AlN(10-10) (bare), band of the C-H stretch of CH3 bonded to N (the 2nd highest in wavenumber of 6 such; 2 modes per cell) at the reacting site after the step Hf(NMe2)4 → Hf(NMe2)3* + NMe2*, 0.9 nm² cell; DFT-PBEsol (remark: not checked against measurements; the product may have lower forms; rough, from few k-points); infrared intensity (per cell, summed over both in-plane directions) 19 km/mol